DFT results

Within r²SCAN+rVV10, the band of the Si-Si stretch of SiH2 bonded to two Si (mixed with the motion of the slab's own bonds; the higher in wavenumber of 2 such; one mode per cell) at the reacting site after the step SiH2(g) → SiH2* (at the two atoms of one dimer (bare Si and bare Si)) on clean, 2×1-reconstructed (001) face of silicon (cell area 2.4 nm²) (remark: not checked against measurements; this method's intensities are noisy on Si and Ge, and weak ones by twofold or more; the product may have lower forms) is found to have an infrared intensity (per cell, field normal to the surface) of 0.2 km/mol.
Within DFT (PBEsol), the band of the O-H stretch of weakly hydrogen-bonded OH bonded to Si (the lower in wavenumber of 2 such; one mode per cell) at the reacting site after the step Hf-O-H* + HfCl4 → Hf-O-HfCl3* + HCl (earlier: HfCl4 binds at O-H and loses Cl as HCl, then H2O replaces the grafted group's Cl with OH, releasing HCl (three times)) on α-cristobalite SiO2(101) surface with 4.9 single silanol groups per nm² (cell area 1.6 nm²) (remark: not checked against measurements; the product may have lower forms; rough, from few k-points) is found to have an infrared intensity (per cell, summed over both in-plane directions) of 300 km/mol.